First-principles data

r2SCAN+rVV10 gives one Xe atom in densified form of amorphous SiO₂ (static, min.-energy site, 1 cell, d(center–nearest atom) = 2.41 Å in pristine glass, min. contact d(Xe···O) = 2.92 Å) (remark: the glass is a bond-switching model) a QTAIM charge of Xe of 0.06 e, a max. glass-atom displacement of 0.51 angstrom and a deformation energy of the glass of 0.54 eV.

r2SCAN+rVV10 predicts that one Xe atom in organosilicate glass (SiCOH) with CH3/Si = 1 (Si₂₂C₂₂O₃₃H₆₆ model) (at the top of the barrier in one periodic cell's bottleneck, closest contact 2.77 Å between Xe of the gas and H of the glass, opening centred 1.92 Å from the nearest atom of the undisturbed structure) (remark: the glass is a bond-switching model) has a QTAIM charge of Xe of 0.04 e, a max. glass-atom displacement of 3.05 angstrom and a deformation energy of the glass of 0.93 eV.